Simulation summary

| compound | case | theory | Mo–H bond length [Å] | smallest bond length d(Mo–Mo) [Å] | longest Mo-Mo bond distance [Å] |
|---|---|---|---|---|---|
| bare Mo(110) | surface Mo atom (bonded to H and 10 Mo; level with the adsorbate-free surface's top heavy atom) beside intact adsorbed Ta(NtBu)(NEt2)3, coverage 0.65 per nm² | r2SCAN+rVV10 | 2.08 | 2.65 | 3.16 |